compound, symmetry, functional, me* [m_0]
rhombohedral Al4CdAs4S, R3m, DFT-LDA, 0.12
triclinic N2IBrCl2, P-1, r²SCAN+D4, 1.66
cubic MgCaK2F6, Fm-3m, DFT-LDA, 0.53
rhombohedral SrTlSCl, R3m, GGA-PBEsol, 0.32
monoclinic CdNa2GeSe2S2, C2, GGA-PBEsol, 0.45
tetragonal PtZrO4, I41md, DFT-LDA, 1.08
Cd2Be2STe3, P3m1, HSE, 0.23
FeAuF6, R-3, r²SCAN, 2.61